Computed values

Task: estimate the HSE06+D3 result for a nanosheet of ordered GaSe₀.₂₅S₀.₇₅ [#12] (2-layer slab).
Answer: cleavage energy 0.21 J/m2

Task: estimate the r2SCAN+rVV10 result for a neutral Pd vacancy (site 2 of 5) in Pd₁₄CrTe [#123] (32 atoms per supercell) (remark: doubtful).
Answer: net spin moment of the cell 5.405 μB